Simulation summary

tetragonal Ti2V2WCd3 (space group No. 123) was studied in r²SCAN, where its bulk modulus equals 112 GPa.

Within r²SCAN, orthorhombic Rh2CuAuZn2Ge (space group No. 44) is found to have a bulk modulus of 173 GPa.